First-principles data

compound & method & energy from the start [eV] \\
\hline
Si: the Si(001) surface with 1 Cl, 1 P and 4 H added, structure 02f9cf & PBEsol & -0.30 \\